gas-phase dissociation ScCl2(OSiMe3) → ScCl2 + OSiMe3 by PBE0-D3(BJ)//ωB97X-D3(BJ) (remark: not checked against measurements) -> bond cleavage energy at 0 K 5.76 eV
hexagonal La2O3 [P-3m1], N on O's site next to Zr on La's site, charge +3, spin 1/2, on the O site with 4 La at a mean 2.39 Å, about C1 symmetry, nucleus: N with 1 O at 1.36 Å, 1 Zr at 2.25 Å and 3 La at 2.57 to 3.26 Å, part of the defect and with the most spin by PBEsol on HSE06 geometries -> ¹⁴N isotropic hyperfine coupling constant 15.0 MHz, nitrogen-14 anisotropic hyperfine parameter (A∥ − a)/2 29.6 MHz, quadrupolar coupling constant C$_{Q}$ for nitrogen-14 -5.98 MHz, spin density integrated over the atom's Voronoi cell 0.605 electrons
H-covered Si(110) with one adatom bound to each topmost Si, etch step (*Si)(*SiH)2Si• + HBr(g) → (*Si)(*SiH)2SiBr + H(g) (the dangling bond taking Br from HBr), 1.25 nm² supercell by r2SCAN+rVV10 (remark: this method missed its lab check on barriers; a lower path may exist; no saddle was found; semilocal DFT tends to lower or remove radicals' barriers) -> activation energy E$_{a}$ with respect to the adsorbed reactant state 0.59 eV
Cu diffusion along the coincidence interface of Ru(0001) with N-terminated wurtzite AlN(000-1), near-coincidence 4:3 cell, rotated through 30°, AlN layer under 0.5% and 0.5% in-plane strain by DFT (r2SCAN) (remark: this method missed its lab check; an idealized interface) -> segregation energy, E$_{seg}$, with respect to the most stable bulk site in Ru (negative for attraction) -0.64 eV
Te-substituted InSb (F-43m, 1.56% Te occupancy on the Sb site, 2.3×10²⁰ cm⁻³), ordered neutral dopants, r2SCAN+rVV10 lattice parameters of the pristine host, spin-orbit coupling neglected by TASK on r2SCAN geometries (remark: the same calculation in HSE06 missed its lab check) -> computed E$_{g}$(charged) − E$_{g}$(neutral) for the undoped host with as many extra electrons in jellium -0.005 eV
amorphous In-Ga-Zn oxide (In:Ga:Zn = 1:2:1), O atom (bonded to 1 In, 2 Ga and 1 Zn at 1.94 to 2.10 Å) (the higher in coupling of 2 such), defect-free, quenched sample 8 by LAK on r2SCAN geometries (remark: such values missed their lab check; a learned potential made the glass; the sign means little, as η is near 1) -> nuclear quadrupole coupling constant C_Q of ¹⁷O 2.07 MHz
β-Si$_{3}$N$_{4}$(0001) (NH$_{2}$: 6.0 nm⁻², NH: 6.0 nm⁻²), band of the symmetric N-H stretch of NH2 bonded to Hf and N (one mode per cell) at the reacting site after the step N-HfCl3* + N2H4 → N-HfCl2(NHNH2)* + HCl (earlier: HfCl4 binds at N-H and loses Cl as HCl), 1.5 nm² supercell by rev-vdW-DF2 (remark: not checked against measurements; the product may have lower forms) -> integrated IR absorption intensity per cell, polarised along the surface normal 0.2 km/mol
B1 MgO, Cd$_\text{Mg}$ defect, charge +1, spin 1/2, about D2h symmetry, nucleus: Mg with 6 O at 2.06 to 2.15 Å, 2.15 Å from the atom with the most spin, mean of 4 alike by hybrid DFT (HSE06) (remark: the isotropic part lacks core polarization) -> ²⁵Mg A-tensor eigenvalue closest to zero 1.03 MHz, principal value of A(²⁵Mg) with the second-largest magnitude 1.09 MHz, ²⁵Mg principal hyperfine coupling constant of largest magnitude 1.26 MHz
an intermediate of the gas-phase protolysis TaI5 + HN(CH3)2 → Ta(N(CH3)2)I4 + HI, singlet, whose only reacting bonds are the old H-N and the new Ta-N by PBE0-D3(BJ)//ωB97X-D3(BJ) (remark: not checked against measurements) -> enthalpy at 298 K with respect to the infinitely separated reactants 3.4 kJ mol⁻¹
fluorinated monoclinic HfO$_{2}$($\bar{1}$11) with 18.3 F per nm², after 2.3 exchanges per nm² of O for 2 F, one impact of a neutral 25 eV Ar atom, incident along the surface normal, on a trajectory passing 1.32 Å from the F atom 1.0 Å above the top and 0.56 Å from the Hf atom 0.5 Å below the top, substrate at 0 K, at the moment of maximum force on the projectile by RPBE on r2SCAN geometries (remark: not checked against measurements; one trajectory, not a mean) -> potential energy relative to the slab at rest and the projectile at infinity 11.89 eV
amorphous In-Ga-Zn-O (In:Ga:Zn = 2:1:2), O atom (bonded to 4 In at 2.19 to 2.41 Å), pristine, quenched model 5 by r2SCAN with semicore states (remark: such values missed their lab check; a learned potential made the glass) -> nuclear quadrupole coupling constant C_Q of ¹⁷O -2.61 MHz
bare InP(110), surface In atom (bonded to 3 P, and to O of the adsorbate; 0.5 Å below the adsorbate-free surface's top heavy atom) beside intact adsorbed H2O2, coverage 0.68 per nm² by r2SCAN ΔSCF on r2SCAN+rVV10 geometries (remark: its lab check passed, but had no case like this; its calibration, in a metal, may not carry over; at best metastable, as a reacted form is lower) -> E$_{B}$(In 3d5/2) (adsorbate-free surface E$_{vac}$ = 0, calibrated to one experimental line) 449.36 eV
the gas-phase reaction Mo(MeCp)(CO)(NO) + Si(NH2)(OSiH3)3 → MoH(NHSi(OSiH3)3)(MeCp)(CO)(NO), second reactant: a molecular model of an amino group on oxide; surface modeled: silicon oxynitride by r2SCAN-D4//ωB97X-D3(BJ) (remark: not checked against measurements; the path may end in a higher isomer of the product) -> enthalpy change of the reaction at 298 K -98.6 kJ mol⁻¹
Ca1 F2 [Fm$\bar{3}$m], V$_\text{Ca}$ defect, total magnetization (μB): 1 for q = -1, 0 for q = -2 by HISS (remark: such values missed their lab check) -> vertical transition energy for radiative electron capture, initial charge state -1 4.16 eV, Franck-Condon photoionization energy for electron release from charge -2 10.14 eV, vertical transition energy for radiative hole capture, initial charge state -2 0.46 eV, Franck-Condon photoionization energy for hole release from charge -1 6.43 eV
α-In$_{2}$Se$_{3}$-type Al$_{2}$SeTe$_{2}$ QL, atomic order Te-Al-Se-Al-Te (bottom first), relaxed from a polar seed structure with metal-anion tetrahedra below and octahedra above by DFT (r2SCAN) (remark: not checked against measurements) -> lattice constant a 4.028 Å, vertical centre-to-centre distance between the highest and lowest atoms 6.49 Å, height of the central anion above the average metal height 0.393 Å, 2D electric polarization along the upward surface normal -13.28 pC/m, ΔV (vacuum above minus vacuum below) -1.500 V
aqueous-phase reaction of OH⁻ with Si(SiH$_{3}$)$_{2}$(OH)-SiH$_{3}$ (Si cluster model) that breaks the Si-Si bond, 6 extra explicit H2O, [etchant] = 1 M, associative pathway by LC-ωPBE-D3(BJ)/SMD//B3LYP-D4 (remark: this method missed its lab check) -> ΔG(separated reactants → reactant complex) at 25 °C -17.3 kJ mol⁻¹, ΔG‡(TS1) vs. separated reactants (Si–O formation + H transfer, 25 °C) 29.4 kJ mol⁻¹, ΔG(INT1, adduct) at 25 °C relative to separated reactants 18.6 kJ mol⁻¹, free energy of the second transition state (Si–Si bond breaking) with respect to the isolated reactants at 25 °C 39.4 kJ mol⁻¹, Gibbs free energy of the second intermediate (bond cleaved, new group on the central atom) relative to the separated reactants at 25 °C 21.0 kJ mol⁻¹, ΔG‡ for H transfer via TS3 measured from the separated reactants at 25 °C 19.6 kJ mol⁻¹
(Mg, Hf) co-doped layered hexagonal AlN with 16.7% Mg and 16.7% Hf on the cation sites, layers held flat, epitaxial constraint: wurtzite-phase (0001), biaxial strain -3%, single quasirandom configuration, Al$_{32}$Mg$_{8}$Hf$_{8}$N$_{48}$ by DFT-LDA (remark: not checked against measurements) -> energy referenced to the wurtzite film 453.9 meV per formula unit
α-PdCl$_{2}$ (110) surface, reaction Pd(N2H4)* + N2H4(g) → Pd(N2H4)2* at a top Pd atom (originally bonded to 4 Cl), surface unit cell of 1.55 nm² by r2SCAN+rVV10 (remark: not checked against measurements) -> reaction energy of the ligand's uptake -1.98 eV
the reaction Al(EtCp)Cl* → Al(EtCp)* + Cl* on Al-terminated Ni2Al3(10-11) by harmonic transition-state theory on optB88-vdW//rev-vdW-DF2 (remark: the same calculation in rev-vdW-DF2 missed its lab check on barriers) -> log10 k$_{fwd}$ (s⁻¹) at 200 °C 10.9, log10 k$_{fwd}$ (s⁻¹) at 300 °C 11.5, log10 k$_{fwd}$ (s⁻¹) at 400 °C 11.9, 300 °C reverse rate constant per site at unit coverages, log10(k/s⁻¹) 8.9
amorphous In-Ga-Zn-O (In:Ga:Zn = 2:3:1), Ga atom (bonded to 4 O at 1.83 to 1.93 Å), pristine, quenched model 3 by LAK on r2SCAN geometries (remark: such values missed their lab check; a learned potential made the glass; the sign means little, as η is near 1) -> C_Q(⁷¹Ga) 17.5 MHz
single Ni adatom on 3% biaxially tensile-strained Ag(111) by transition-state theory on PBEsol with r2SCAN+rVV10's prefactor (remark: not checked against measurements; only a scale, as the barrier is under 3 kT) -> hopping rate per path in the easiest direction at 25 °C 1.4e+11 s⁻¹, hopping rate per path in the easiest direction at 100 °C 2.4e+11 s⁻¹, hopping rate per path in the easiest direction at 250 °C 4.4e+11 s⁻¹, hopping rate per path in the easiest direction at 400 °C 6.2e+11 s⁻¹
α-GaN, B$_\text{Ga}$-Li$_\text{Ga}$ associate, μ$_{tot}$(q = +1) = 1 μB, μ$_{tot}$(q = 0) = 0 μB, q = 0 in a metastable atomic configuration by r2SCAN + one-dimensional multiphonon theory with HSE06 coupling (remark: the same atoms are lower as another defect; the spin is unsure; the carrier changes its orbital on the way; from an extrapolated curve; such values missed their lab check badly, and real capture can be far faster) -> hole capture cross-section σ$_{p}$ at room temperature via direct multiphonon emission, defect charge q = 0 before capture 2.8e-15 cm²
O2 Sn1 [P4$_{2}$/mnm], rutile-type, tension parallel to [100] (other stress components fully relaxed) by RPBE -> σ$_{true}$ at 1% tensile strain 1.09 GPa, σ$_{true}$ at 2.5% tensile strain 2.74 GPa, σ$_{true}$ at 5% tensile strain 5.47 GPa, σ$_{true}$ at 7.5% tensile strain 8.15 GPa, σ$_{true}$ at 10% tensile strain 10.7 GPa, σ$_{true}$ at 12.5% tensile strain 13.0 GPa
bare (100)-oriented copper surface, surface Cu atom (bonded to 8 Cu, and to C of the adsorbate; 0.1 Å above the adsorbate-free surface's top heavy atom) beside intact adsorbed hexafluoroacetylacetone (enol), surface concentration Γ = 0.99 nm⁻² by r2SCAN+rVV10 -> shortest Cu–Cu bond length 2.48 Å, upper end of the Cu–Cu bond-length range 2.62 Å, substrate–adsorbate bond distance d(Cu–C) 2.00 Å
SiH$_{3}$CH$_{3}$ on the Si-terminated PtSi(011) surface (axes b < a < c) with a precoverage of 5.1 F per nm², 1.58 nm² surface supercell by RPBE//rev-vdW-DF2 (remark: the same calculation in rev-vdW-DF2 missed its lab check on clean surfaces; it may split as it lands; it binds differently on the clean surface) -> ΔΔE_ads vs. clean surface (positive = weaker binding) 0.15 eV
m-ZrO$_{2}$, Be$_\text{Zr}$ defect, μ$_{tot}$(q = 0) = 0 μB, μ$_{tot}$(q = -1) = 1 μB, q = 0 in a metastable atomic configuration by DD-r2SCAN (remark: it has rearranged away from the named sites; the same atoms are lower as another defect; a lower electronic state was found; one charge is never the lowest (negative U); from an extrapolated curve; such barriers missed their lab check, and real ones can be far lower) -> classical electron trapping barrier from configuration-coordinate potential energy curves, defect charge 0 before capture 0.00 eV, electron capture barrier from Marcus theory (initial charge state 0) 0.08 eV
Pbca HfO$_{2}$ with 3.12% Mg cation-site substitution, 1.56% compensating O-site vacancies and 1.56% uncompensated O-site vacancies, 0 GPa, Hf$_{31}$MgO$_{62}$ quasirandom supercell, single configuration by DFT (PBEsol) (remark: not checked against measurements) -> shortest axis of the pseudocubic unit cell 4.987 Å, intermediate pseudocubic lattice constant 5.049 Å, maximum pseudocubic lattice parameter 5.205 Å
a free-standing (001) film of 6 cation layers cut from α-PbO2-type (Pbcn) TiO2, indexed on a 4.5 × 5.5 × 4.9 Å cell, 2×1 cell, with 3 H2O taken up on each face per 50 Å² cell by r2SCAN+rVV10 (remark: not checked against measurements) -> cation Bader charge averaged over cation layer 1 on both sides (layer 1 = outermost) 2.34 e, cation Bader charge averaged over cation layer 2 on both sides (layer 1 = outermost) 2.34 e, cation Bader charge averaged over cation layer 3 on both sides (layer 1 = outermost) 2.35 e
alpha-Al$_{2}$O$_{3}$, Ge$_\text{Al}$-Zr$_\text{Al}$ associate, charge +1, spin 1/2, about C3 symmetry, nucleus: Al with 6 O at 1.83 to 1.98 Å, 3.41 Å from the atom with the most spin, mean of 3 alike by PBEsol on HSE06 geometries (remark: this charge is never the stable one; the isotropic part lacks core polarization) -> ²⁷Al isotropic hyperfine coupling constant 5.52 MHz, ²⁷Al anisotropic hyperfine constant b (A∥ = a + 2b) 0.64 MHz
gas-phase ion-pair formation e⁻ + Nb(O)H(OiPr)2 → Nb(O)H(OiPr)⁻ + OiPr⁺ (rearranged) + e⁻ by r2SCAN-D4//ωB97X-D3(BJ) (remark: not checked against measurements; a ground state's spin is unsure) -> thermochemical onset at 0 K 9.42 eV
amorphous In-Ga-Zn-O (In:Ga:Zn = 4:1:1), O atom (bonded to 2 In, 1 Ga and 1 Zn; 3.14 Å from the defect) at interstitial H (charge -1; as a hydroxyl; nearest metals Zn at 2.3 Å, In at 2.6 Å, In at 2.6 Å, Zn at 2.9 Å and In at 3.0 Å) by HSE06 on r2SCAN geometries (remark: such values missed their lab check; a learned potential made the glass; it may ionize in a larger cell; metals trap two of the electrons, and in HSE06 such forms are almost never as stable as charge +1) -> nuclear quadrupole coupling constant C_Q of ¹⁷O -1.64 MHz
α-quartz SiO$_{2}$, Hf$_\text{Si}$-Na$_\text{i}$ associate, charge +1, atom: O with 1 Si at 1.62 Å, 1 Hf at 1.96 Å and 1 Na at 2.48 Å, 2.0 Å from the defect by HSE06 ΔSCF on r2SCAN geometries (remark: such values missed their lab check) -> O 1s XPS chemical shift relative to the defect-free host 0.19 eV